DFT results

Formula, Space group, System, Theory, Mean atomic volume [Å^3/atom]
rhombohedral Cd2 Ga3 Zn3, R32, biaxially strained by +1% in the (0001) plane, PBEsol, 18